Simulation summary

RhRuNi in Imm2 by r2SCAN meta-GGA -> ρ × λ (worst axis) 8.12 ×10⁻¹⁶ Ω m²
Mn3Sb4(N2H4)2(OH)2S8 in P-1 by r2SCAN+rVV10 -> ratio of bulk modulus to shear modulus 2.02, longitudinal sound velocity 3.74 km s⁻¹, S-wave velocity VS 2.04 km s⁻¹, vm 2.27 km s⁻¹, θ_Debye 276 K, minimum lattice thermal conductivity κ_min 0.72 W m-1 K-1
SiC3H9Cl in P2_1/m by r2SCAN+rVV10 -> electron m* (∥ b) 0.53 m0, effective mass mn* for electrons 18° away from [10−1] 0.55 m0, effective mass mn* for electrons 22° away from [101] 0.57 m0
TlH2SCl in Pmma by r2SCAN+rVV10 -> mean Bader effective charge QB of Tl 0.73 e, mean Bader effective charge QB of H 0.06 e, mean Bader effective charge QB of S -0.12 e, mean Bader effective charge QB of Cl -0.72 e
Pu2FrCl7 in Cmmm by r2SCAN+rVV10 -> minimum Pu–Cl interatomic distance 2.72 Å, minimum Fr–Cl interatomic distance 3.72 Å
Au2Y3Si3 in Cmcm by r2SCAN meta-GGA -> ρ × λ (worst axis) 34.3 ×10⁻¹⁶ Ω m², spin polarization of the current 26 %
Pd2Sr3O6 in C2/c by r2SCAN shifted to the HSE06 gap -> refractive index at 589 nm for light polarized along b 2.25, refractive index at 589 nm at 37° to the c axis 2.25, n(589 nm) at 37° from the a axis 2.46
MgPd2In6 in C2/m by r2SCAN meta-GGA -> ε2^inter(0.5 eV) 72, ε2^inter(0.75 eV) 70, ε2^inter(1 eV) 49, ε2^inter(1.25 eV) 41, ε2^inter(1.5 eV) 39, ε2^inter(2 eV) 23
LaCuFeO6 in P1 by r2SCAN+U -> mean Bader effective charge QB of La 2.19 e, mean Bader effective charge QB of Cu 1.25 e, mean Bader effective charge QB of Fe 1.86 e, mean Bader effective charge QB of O -0.88 e
RhCrAs2 in Pmc2_1 by r2SCAN meta-GGA -> chromium site moment 2.62 μB, rhodium site moment -0.09 μB
protactinium(IV) iodide in C2/c by r2SCAN+rVV10 -> mean Bader atomic volume of protactinium 22.7 Å^3, mean Bader atomic volume of iodine 50.3 Å^3
Al4RhY2Ge2 in I4/mmm by r2SCAN meta-GGA -> bulk modulus B 98 GPa